Compound; Symmetry; System; Method; Density of states within about 0.4 eV of the Fermi level [states/eV per atom]
GaW₂Si₃; P4mm; neutral vacancy on the Si sublattice (V_Si) (next to 4 Ga, 1 Si and 5 W), periodic cell with 24 atoms; DFT-PBEsol; 0.481
Al₃RhLa₃Ge₂; P31m; neutral vacancy on the Ge sublattice (V_Ge), periodic cell with 27 atoms; DFT-PBEsol; 0.555